{"formula": "the reaction Rh(C2H4)2(acac)* → Rh(C2H4)(acac)* + C2H4* on Rh(111) precovered with 10.2 Si per nm²", "case": "1.57 nm² cell, acac: acetylacetonate", "xc": "optB88-vdW//rev-vdW-DF2", "remark": "the same calculation in rev-vdW-DF2 missed its lab check on clean surfaces' barriers; no saddle was found on the path; further bonds break past the saddle", "maximum energy along the proposed reaction path, relative to the gas-phase reactant [eV]": -3.23}
{"formula": "dissociation of adsorbed Zn(C₂H₅)Cl into adsorbed Zn(C₂H₅) and Cl on Ni(111)", "xc": "r2SCAN+rVV10//rev-vdW-DF2", "remark": "the same calculation in rev-vdW-DF2 missed its lab check; no saddle, as the path falls straight to the products; a reactant or product has no intact minimum", "maximum energy along the proposed reaction path, relative to the gas-phase reactant [eV]": -1.80}
{"formula": "SiH₃Cl(ads) → SiH₃(ads) + Cl(ads) on Si-terminated CoSi₂(111) at an EtCp precoverage of 3.4 nm⁻²", "case": "simulation cell of 1.49 nm² in the surface plane", "xc": "RPBE//rev-vdW-DF2", "remark": "the layer has a lower arrangement that the search missed; no saddle, and the path may rise further", "maximum energy along the proposed reaction path, relative to the gas-phase reactant [eV]": 2.96}
{"formula": "the reaction O3* → O2* + O* on Ru(10-15) precovered with 1.8 (Cp) per nm²", "case": "1.69 nm² cell", "xc": "r2SCAN+rVV10//rev-vdW-DF2", "remark": "the same calculation in rev-vdW-DF2 missed its lab check on clean surfaces' barriers; the layer rearranges into a higher form than its reference, and a lower one may exist; no saddle, as the path falls straight to the products; a reactant or product has no intact minimum", "maximum energy along the proposed reaction path, relative to the gas-phase reactant [eV]": -4.30}